Formula & Symmetry & Theory & DOS near E$_{F}$ (about ±0.4 eV) [states/eV per atom] \\
\hline
Pt$_{3}$O$_{8}$ & R$\bar{3}$, No. 148 & vdW-DF2 & 0.636 \\